| Compound | Space group | Functional | Formation energy per atom [eV atom⁻¹] |
|---|---|---|---|
| Pb4S2SeTe | R3m | MACE-MPA-0 (machine-learned potential) | -0.5 |